First-principles data

## single Ru adatom on the Cu(100) surface alloy with 25 at.% Ir in the outermost layer
RPBE results
remark: the same calculation in r2SCAN+rVV10 missed its lab check on metal adatoms; the adatom is metastable, as it's lower once it enters or rearranges the surface; the added element's arrangement is assumed
adsorption energy relative to the free atom (negative = bound): -3.992 eV

## isolated Cu adatom on Ru(0001) covered with 0.25 ML of S
r2SCAN+rVV10 results
remark: this method missed its lab check on metal adatoms; the added element's arrangement is assumed
adsorption energy relative to the free atom (negative = bound): -3.402 eV